Calculated properties

ScNiGe in Pnma
functional: DFT-r2SCAN
calculated E_gap: 0.00 eV

AcSi2P2N7 in Pmn21
functional: DFT-HSE06
calculated E_gap: 5.47 eV